Ziman's formula (on r2SCAN's electron-phonon coupling, with PBEsol's spin-orbit correction) gives Bi2Y3Te [I4/mmm] a phonon-limited TCR at 300 K (r2SCAN, including any SOC correction) of 0.348 % per K.
r2SCAN+rVV10 predicts that a (110)-oriented surface of Cs4Sb2O5 [Cm] has a surface energy of 0.36 J/m².